DFT (LDA) predicts that AgSnF6 in P-1 ((001)-plane biaxial strain: +3%, cell clamped out of plane) has a mean nearest-neighbour (NN) spacing of 1.989 Å, a shortest Ag–neighbor distance in the first coordination shell of 2.081 Å and a maximum first-shell bond length around silver of 2.087 Å. DFT-PBE predicts that Sr3HfTi2O9 in P4/mmm (sheared by +6.75% between the [100] and [001] axes) (remark: doubtful: the cell may not be fully relaxed) has a mean nearest-neighbour (NN) spacing of 2.121 Å. DFT-PBEsol predicts that PtPdGe2 in Pmc21 (+3% uniaxial strain along [001], other dimensions held) has a mean nearest-neighbour (NN) spacing of 2.507 Å, a shortest Pt–neighbor distance in the first coordination shell of 2.493 Å and a maximum first-shell bond length around platinum of 3.045 Å. DFT-PBE gives Mn6AlGaC2 in P4/mmm (on the lattice of Mn6InGaC2) a mean nearest-neighbour (NN) spacing of 2.091 Å and an average of the 12 shortest interatomic distances from the Al site of 2.713 Å. DFT-PBEsol predicts that ordered Ge0.25Si0.75 in Imm2 ((010)-plane biaxial strain: +1.5%, cell clamped out of plane) has a mean nearest-neighbour (NN) spacing of 2.388 Å, a shortest Ge–neighbor distance in the first coordination shell of 2.415 Å and a maximum first-shell bond length around germanium of 2.462 Å. PBE+D3(BJ) predicts that W2Mo2SeS7 in Cm ((100)-plane biaxial strain: +3%, cell clamped out of plane) has a mean nearest-neighbour (NN) spacing of 2.435 Å, a shortest W–neighbor distance in the first coordination shell of 2.419 Å and a maximum first-shell bond length around tungsten of 2.550 Å. DFT-r2SCAN predicts that BiRuO3 in R3c (sheared by +4.5% between the [0001] and [1-100] axes) has a mean nearest-neighbour (NN) spacing of 2.107 Å, a shortest Ru–neighbor distance in the first coordination shell of 2.030 Å and a maximum first-shell bond length around ruthenium of 2.100 Å. DFT-PBEsol predicts that Ba5P4 in Pnma (uniaxial strain ∥ [001]: +1.6%, transverse dimensions constant) has a mean nearest-neighbour (NN) spacing of 2.988 Å, a shortest Ba–neighbor distance in the first coordination shell of 3.167 Å and a maximum first-shell bond length around barium of 4.031 Å. DFT-PBEsol gives Ti3GeO8 in Cmmm (cell parameters taken from Sn3GeO8) a mean nearest-neighbour (NN) spacing of 2.005 Å and an average of the 6 shortest interatomic distances from the Ti site of 2.034 Å. DFT-PBEsol gives ordered W0.5Mo0.5O3 in P4/nmm ((110)-plane biaxial strain: +1%, cell clamped out of plane) a mean nearest-neighbour (NN) spacing of 1.806 Å, a shortest W–neighbor distance in the first coordination shell of 1.737 Å and a maximum first-shell bond length around tungsten of 1.913 Å. DFT-r2SCAN predicts that TiTaRu2 in P4/mmm ((001)-plane biaxial strain: +1%, cell clamped out of plane) has a mean nearest-neighbour (NN) spacing of 2.702 Å, a shortest Ru–neighbor distance in the first coordination shell of 2.690 Å and a maximum first-shell bond length around ruthenium of 3.235 Å. DFT-PBE predicts that FeCo2Ni in P4/mmm (cell parameters taken from FePt2Ni) has a mean nearest-neighbour (NN) spacing of 2.657 Å and an average of the 12 shortest interatomic distances from the Co site of 2.686 Å. DFT-r2SCAN predicts that ZrPN3 in Amm2 (cell parameters taken from TiPN3) has a mean nearest-neighbour (NN) spacing of 1.667 Å and an average of the 5 shortest interatomic distances from the Zr site of 2.023 Å. DFT-PBEsol predicts that Al4GeO8 in C2/m (cell parameters taken from Ga4GeO8) has a mean nearest-neighbour (NN) spacing of 1.845 Å and an average Al-site bond length (first coordination sphere) of 1.920 Å. DFT-r2SCAN predicts that Hf4N3 in I4/mmm ((001)-plane biaxial strain: +1%, cell clamped out of plane) has a mean nearest-neighbour (NN) spacing of 2.232 Å, a shortest Hf–neighbor distance in the first coordination shell of 2.180 Å and a maximum first-shell bond length around hafnium of 2.282 Å. DFT-r2SCAN predicts that Ba4PbSn5O15 in P4/mmm (sheared by +2.25% between the [100] and [001] axes) has a mean nearest-neighbour (NN) spacing of 2.224 Å, a shortest Ba–neighbor distance in the first coordination shell of 2.891 Å and a maximum first-shell bond length around barium of 2.958 Å.